DFT (r2SCAN) gives the (331) face of Rh-Pd-In compound RhPdIn2 (space group Fm-3m, #225) a workfunction of 4.53 eV.
DFT (r2SCAN) predicts that the (102) MoAs2S surface (space group P-1, #2) has a workfunction of 4.75 eV.
DFT (r2SCAN) predicts that the (010) surface of CsSrRu4As4 (space group Cmmm) has a workfunction of 1.61 eV.
r2SCAN+rVV10 predicts that the (100) surface of La4Si3 (space group I-43d) has a workfunction of 2.10 eV.
DFT (r2SCAN) predicts that the (210) Y4ON surface (space group P2_1/m, #11) has a workfunction of 2.58 eV.
DFT-PBEsol predicts that the (10-10) face of V-Ni-Be compound VNi2Be (space group P6_3/mmc, #194) (NM calculation) has a workfunction of 4.39 eV.
DFT (LDA) predicts that the (011) Sr2LaCu2ZnSi3 surface (space group Cmcm, #63) has a workfunction of 3.63 eV.
DFT (r2SCAN) gives the (111) face of Pd-Al compound PdAl2 (space group Fm-3m, #225) a workfunction of 4.14 eV.
DFT (r2SCAN) gives the (021) surface of Sr3Cu2Ge3 (space group Cmcm) a workfunction of 2.46 eV.
DFT-PBEsol predicts that the (100) face of Nb-Co-Os-Sn compound Nb2CoOsSn2 (space group I-42d, #122) (NM calculation) has a workfunction of 3.99 eV.
DFT (r2SCAN) predicts that the (0001) face of Co5Ga4As2 (cobalt gallium arsenide) (space group R-3m, #166) has a workfunction of 4.90 eV.
DFT (r2SCAN) predicts that the (103) face of NdIr2Si2 (neodymium iridium silicide) (space group P4/nmm, #129) has a workfunction of 4.17 eV.